Computed values

Crystal  Space group  Case  Method  Remark  Computed maximum bandgap in the neighbourhood of the Fermi energy [eV]  Computed E_gap (HOMO-LUMO) [eV]  expt.
tetragonal Tl2CdGeSe4  I-42m, #121  neutral Ge(Se), 32-atom cell  DSH  doubtful  0.593  0.593  undoped Tl2CdGeSe4 (tetragonal, I-42m): band gap = 1.71 eV